* AgPdI3O9 (P-1), with r2SCAN cell and atomic positions: DD-r²SCANH with spin-orbit coupling computed E_g^dir 4.01 eV
* Er2Ba3P4S16 (Pbcn): PBEsol ΔE_f -1.2 eV atom⁻¹
* hexagonal gallium(II) sulfide: PBEsol ΔE_f -0.7 eV atom⁻¹; vs measured: formation enthalpy = -209.2 kJ/mol (hexagonal, 298 K)
* AlSb (aluminum antimonide): HSE06+D3 computed band gap 1.7 eV; vs measured: band gap = 1.58 eV (indirect)
* A15 V3Ir (Pm-3n): RPBE a 4.811 Å; vs measured: a = 4.785 Å (Cr3Si type)
* pyrite-type NiSe2 (Pa-3): PBE+U longitudinal sound speed c_l 4.32 km/s, S-wave velocity V_S 2.51 km/s, Debye temperature 307 K; vs measured: Debye temperature = 297 K (calorimetric)
* rock-salt PbTe (Fm-3m): SCAN elastic stiffness coefficient c33 114 GPa, elastic stiffness coefficient c44 15.6 GPa, elastic stiffness coefficient c66 15.6 GPa; vs measured: C44 = 14.04 GPa (single crystal, 200 K)
* La3S4 (I-43d): AM05 isotropic shear modulus 35.5 GPa, polycrystalline Young's modulus E 93.0 GPa, isotropic Poisson's ratio 0.311, elastic stiffness coefficient c11 130 GPa, elastic stiffness coefficient c12 57.9 GPa, elastic stiffness coefficient c13 57.9 GPa